{"compound": "a-SiO₂ with a surface OH coverage of 4.1 per nm²", "system": "reaction [C4H12NSi]* + Mo(cht)(CO)3 → [C4H12NSi]Mo(cht)(CO)2* + CO (Mo(cht)(CO)3 = tricarbonyl(cycloheptatriene)molybdenum) at a full inhibitor layer of bis(dimethylamino)dimethylsilane (bound by SiMe2(NMe2)2 + H* → SiC4H12N* + C2H7N; 2.1 per nm²), 1.45 nm² cell", "method": "optB88-vdW//r²SCAN+rVV10", "remark": "not checked against measurements; from a constrained structure, not a true saddle; one patch of a glass that a learned potential made; the reference layer relaxed to a lower form; the slab has a lower form", "transition-state energy (relative to the separated reactants) [eV]": 0.59, "activation barrier (from the adsorbed state) [eV]": 1.68}